First-principles data

PET-OMat-S+D3(BJ) (machine-learned potential) gives trigonal Sn₃N₄ in P31c a ΔEf of 0.16 eV per atom.
revTPSS gives orthorhombic Sn₂GeSiO₈ in Cmm2 (remark: doubtful: it includes the strain energy of another functional's geometry) a ΔEf of -1.94 eV per atom.
MACE-MPA-0 (machine-learned potential) gives tetragonal Cu₂CoTi in P4mm a ΔEf of -0.13 eV per atom.
rev-vdW-DF2 predicts that monoclinic SnMg₂GeO₄ in Cm has a ΔEf of -1.90 eV per atom.
GGA-PBE gives tetragonal WCuBa₂O₆ in I4/m (remark: doubtful: it includes the strain energy of another functional's geometry) a ΔEf of -2.39 eV per atom.
GGA-PBEsol predicts that orthorhombic Ga₄Ag in Ccce has a ΔEf of 0.00 eV per atom.
SevenNet-l3i5 (machine-learned potential) predicts that orthorhombic Zn₂SiO₄ in Pbam has a ΔEf of -1.85 eV per atom. Measurements on Zn2SiO4 (willemite, R-3) find a formation enthalpy of -1584 kJ/mol, or -2.345 eV/atom (298 K).
GGA-PBE gives SrFe2SnO6 in P4/mmm a ΔEf of -1.52 eV per atom.
GGA-PBEsol predicts that monoclinic In₇P₅As₂ in C2 (C2 atomic arrangement with 52% mixed pairs) has a ΔEf of -0.20 eV per atom.
SevenNet-0 (machine-learned potential) predicts that hexagonal BiIn₃Ni₈ in P-6m2 has a ΔEf of 0.01 eV per atom.
GGA-PBE predicts that tetragonal Sr₂GeSi₂O₈ in P4bm has a ΔEf of -2.57 eV per atom.
GGA-PBEsol gives monoclinic Zn₄SeTe₃ in Pm a ΔEf of -0.45 eV per atom.
SevenNet-l3i5 (machine-learned potential) predicts that tetragonal Ni₃Co₃FeMn in P-4m2 has a ΔEf of -0.04 eV per atom.
GGA-PBEsol predicts that CuZr in Cm has a ΔEf of -0.15 eV per atom.
GGA-PBEsol predicts that monoclinic Sn₃TiS₆Se₂ in Cm has a ΔEf of -0.59 eV per atom.
GGA-PBE predicts that rhombohedral B₂NP in R3m has a ΔEf of -0.26 eV per atom.
rev-vdW-DF2 predicts that cubic SnO in Fm-3m has a ΔEf of -1.03 eV per atom. Experimentally, SnO (P4/nmm) has a formation enthalpy of -280.7 kJ/mol (298 K).
MACE-MPA-0 (machine-learned potential) gives CuMnS2 in R-3m a ΔEf of -0.41 eV per atom.
GGA-PBE gives monoclinic Cd₄SSeTe₂ in Pm a ΔEf of -0.53 eV per atom.
PET-MAD-S 1.6+D3(BJ) (machine-learned potential) gives CdIn2S4 in Fd-3m a ΔEf of -0.90 eV per atom.
PBE+D3 predicts that monoclinic AlGa₅As₆ in Cm has a ΔEf of -0.38 eV per atom.
r²SCAN gives Ca4Al6O12S in I-43m (remark: doubtful: it includes the strain energy of another functional's geometry) a ΔEf of -3.28 eV per atom.
PET-OMat-S (machine-learned potential) gives hexagonal RhCo₃ in P-6m2 a ΔEf of 0.04 eV per atom.
SCAN predicts that rhombohedral AlGa₂In₂P₅ in R3m has a ΔEf of -0.43 eV per atom.
r²SCAN gives LaHfNO2 in Imma a ΔEf of -3.06 eV per atom.
PET-OMat-S (machine-learned potential) gives tetragonal Al₅Rh₄Ni in P4/m a ΔEf of -0.98 eV per atom.
SevenNet-l3i5+D3(BJ) (machine-learned potential) predicts that orthorhombic CdMg₃F₈ in Pmmm has a ΔEf of -3.23 eV per atom.
TPSS predicts that trigonal Pb₃C₂Ge in P3m1 (remark: doubtful: it includes the strain energy of another functional's geometry) has a ΔEf of 1.16 eV per atom.
MS2 gives TaW3CN3 in Cm (remark: doubtful: it includes the strain energy of another functional's geometry) a ΔEf of 0.01 eV per atom.
GGA-PBE predicts that tetragonal SnMgTe₂ in P4/mmm has a ΔEf of -0.51 eV per atom.
LDA gives Sn2SSe3 in P-3m1 (remark: doubtful: it includes the strain energy of another functional's geometry) a ΔEf of -0.19 eV per atom.
SCAN predicts that GaB3P4 in Cm (remark: doubtful: it includes the strain energy of another functional's geometry) has a ΔEf of -0.29 eV per atom.